Calculated properties

When gaseous SnBr4 is calculated with PBE0-D3(BJ), the Sn-Br distance (centre to ligand) is 2.445 Å, the intrinsic atomic orbital charge on the central Sn is 1.03 e and the Bader charge on the central Sn is 1.76 e.
We ran ωB97X-D3(BJ) on gaseous SnBr3⁻ (singlet, anion of: tin tribromide) and found that its Sn-Br distance (center to ligand) is 2.599 Å, its smallest Br-Sn-Br angle is 96 degrees and its largest Br-Sn-Br angle is 97 degrees.
We ran ωB97X-D3(BJ) on gaseous SnBr2⁻ (doublet, anion of: tin dibromide) and found that its Sn-Br distance (center to ligand) is 2.623 Å and its Br-Sn-Br angle is 97 degrees.